Computed values

Within B3LYP-D4/C-PCM, the first transition structure for solution-phase (water) oxidation of the Si–Ge linkage of SiH2(GeH3)–GeH3, a cluster model of SiGe, by HO2⁻ (6 further explicit waters, etchant at 1 mol/L, multistep oxidation; at this point: Si-O forms) is found to have a distance between the central Si and the leaving Ge of 2.384 Å, an absolute value of the imaginary frequency of 67 1/cm, a bond-forming Si–O distance of 2.371 Å and a ∠(forming bond, bond to LG) of 81 deg.

Within B3LYP-D4/C-PCM, the initial intermediate of water attack, assisted by NH3, on the Si-Ge bond in SiH(OH)2-GeH3, a cluster model for SiGe, in aqueous solution (3 further explicit waters, etchant at 1 mol/L, associative path; at this point: adduct) is found to have a distance between the central Si and the leaving Ge of 2.415 Å.

Within B3LYP-D4/C-PCM, the first transition state in the aqueous cleavage of the Si-Ge bond of Si(GeH3)(OH)2-GeH3 (a cluster model of SiGe) by F⁻ (2 further explicit waters, etchant at 1 mol/L, associative path; at this point: Si-F forms) is found to have a distance between the central Si and the leaving Ge of 2.399 Å, an absolute value of the imaginary frequency of 135 1/cm, a bond-forming Si–F distance of 2.139 Å and a ∠(forming bond, bond to LG) of 80 deg.

the second transition state in the aqueous oxidation of the Si-Ge bond of SiH(OH)2-GeH3 (a cluster model of SiGe) by ClO⁻ (3 further explicit waters, etchant at 1 mol/L, multistep oxidation; at this point: Ge-O forms, Si-Ge breaks and O-Cl breaks) was studied in B3LYP-D4/C-PCM, where its distance between the central Si and the leaving Ge equals 2.488 Å and its absolute value of the imaginary frequency equals 259 1/cm.

the second transition state in the aqueous oxidation of the Si-Ge bond of Si(GeH3)2(OH)-GeH3 (a cluster model of SiGe) by H2O2 with HF (3 further explicit waters, etchant at 1 mol/L, its parts already together, multistep oxidation; at this point: Ge-O forms, Si-Ge breaks, O-O breaks and 4 H transfers) was studied in B3LYP-D4/C-PCM (remark: a structure keeps a stray imaginary mode), where its distance between the central Si and the leaving Ge equals 2.542 Å and its absolute value of the imaginary frequency equals 425 1/cm.